DFT results

compound & case & method & remark & defect level (+2/+1) above E$_V$ of 4H-SiC [eV] \\
\hline
a C vacancy near the interface of SiO2 on 4H-SiC(11-20) & 3.8 Å into the 4H-SiC from interface 2, at a site bonded to 4 Si & r²SCAN & one site in one model; a metastable level in HSE06; a nearby site is lower; a lower state of another sort isn't counted; the same calculation in HSE06 missed its lab check & 1.03 \\